formula & space group & case & functional & remark & result \\
\hline
a-InGaZnO$_{4}$ model prepared by cooling at 270 K/ps & - & O atom (bonded to 1 In, 1 Ga and 2 Zn; 3.85 Å from the defect) at interstitial H (charge -1; as H on metal; nearest metals Ga at 1.8 Å, Zn at 1.8 Å, Zn at 2.0 Å, Ga at 2.7 Å and In at 3.5 Å) & r²SCAN & not checked against measurements; a learned potential made the glass; usually not the lowest form at this charge; without the cell's charged background, about 0.2 eV higher per unit of positive charge; with the core hole its sign may differ & initial-state O 1s binding-energy shift (relative to its element's mean in the defect-free film) 0.20 eV; initial-state O 1s binding-energy shift (relative to the same atom without the defect) 0.16 eV \\
SiO$_{2}$ (silicon(IV) oxide) & P3$_{1}$21, No. 152 & α-quartz structure, in shear on (01-11) along [-12-1-3], other stresses relaxed & r²SCAN & the indices depend on the axes' setting, which may be turned 180° about c from the usual one & strain normal to the plane (at 21% shear strain) -1.6 %; strain normal to the plane (at 24.5% shear strain) -2.2 %; strain normal to the plane (at 28% shear strain) -2.6 %; strain normal to the plane (at 31.5% shear strain) -3.1 %; strain normal to the plane (at 35% shear strain) -3.7 %; strain normal to the plane (at 38.5% shear strain) -4.4 % \\